Simulation summary

WC run on hexagonal cadmium sulfide [P6₃mc], 1 GPa finished: theoretical E_gap = 0.94 eV; vs experiment: CdS (zincblende, F-43m) at ambient pressure: band gap 2.4 eV (300 K, direct)